compound, space group, functional, result
Gd3Ba3NaSi6O20, Ama2, r2SCAN shifted to the HSE06 gap, refractive index along the a axis at 589 nm 1.69; index of refraction for b-polarized light (589 nm) 1.70; refractive index nc at 589 nm 1.70
SnZnTeO6, P-31c, r2SCAN shifted to the HSE06 gap, no(589 nm) 2.07; refractive index nc at 589 nm 2.04
Pb3WO6, P21/c, r2SCAN+rVV10 shifted to the HSE06 gap, index of refraction for b-polarized light (589 nm) 2.42; refractive index at 589 nm for light polarized at 33° to a 2.44; refractive index at 36° from [001] at a wavelength of 589 nm 2.53
C7H16N2O4, P2_1, r2SCAN+rVV10 shifted to the HSE06 gap, refractive index at 589 nm for light polarized at 17° to a 1.54; refractive index at 38° from [001] at a wavelength of 589 nm 1.63; index of refraction for b-polarized light (589 nm) 1.64
Nb3TeI3Cl4, P3m1, r2SCAN+rVV10 shifted to the HSE06 gap, no(589 nm) 3.06; refractive index nc at 589 nm 2.84
NiW3P6O24, P1, r2SCAN+U shifted to the HSE06 gap, refractive index for 589 nm light polarised at an angle of 60° to the b-axis 1.95; refractive index at 45° from [001] at a wavelength of 589 nm 1.98; refractive index at 589 nm for light polarized at 34° to a 2.05
InSm3S6, Pnnm, r2SCAN shifted to the HSE06 gap, refractive index along the a axis at 589 nm 2.85; index of refraction for b-polarized light (589 nm) 2.98; refractive index nc at 589 nm 2.89
FeGeOS, P2_12_12_1, r2SCAN shifted to the HSE06 gap, refractive index along the a axis at 589 nm 2.78; index of refraction for b-polarized light (589 nm) 2.57; refractive index nc at 589 nm 2.56
PaMg3Li2Se6, C2/m, r2SCAN shifted to the HSE06 gap, "index of refraction for b-polarized light (589 nm) 2.38; refractive index along the a axis at 589 nm 2.38; n(589 nm, E ⊥ ab) 2.42"
Fe2BiBa3O8, P-3m1, r2SCAN+U shifted to the HSE06 gap, no(589 nm) 2.58; refractive index nc at 589 nm 2.64
RhCr2NaO8, C2/m, r2SCAN shifted to the HSE06 gap, refractive index at 11° from [001] at a wavelength of 589 nm 2.50; index of refraction for b-polarized light (589 nm) 2.83; refractive index at 589 nm for light polarized at 12° to a 3.10
AgBiO2, C2/m, r2SCAN shifted to the HSE06 gap, refractive index at 589 nm for light polarized at 29° to a 2.35; refractive index at 36° from [001] at a wavelength of 589 nm 2.43; index of refraction for b-polarized light (589 nm) 2.57
K3SeF7, P4/mbm, r2SCAN shifted to the HSE06 gap, no(589 nm) 1.58; refractive index nc at 589 nm 1.59
Cd3O2Cl2, P2_1/c, r2SCAN shifted to the HSE06 gap, refractive index at 589 nm for light polarized at 14° to a 2.02; index of refraction for b-polarized light (589 nm) 2.04; refractive index at 39° from [001] at a wavelength of 589 nm 2.06
AgZrB2O6, C2/c, r2SCAN shifted to the HSE06 gap, refractive index at 24° from [001] at a wavelength of 589 nm 1.32; index of refraction for b-polarized light (589 nm) 2.38; refractive index at 589 nm for light polarized at 43° to a 2.70
InCs3S3, C2/m, r2SCAN+rVV10 shifted to the HSE06 gap, refractive index at 35° from [001] at a wavelength of 589 nm 1.97; index of refraction for b-polarized light (589 nm) 2.03; refractive index at 589 nm for light polarized at 48° to a 2.06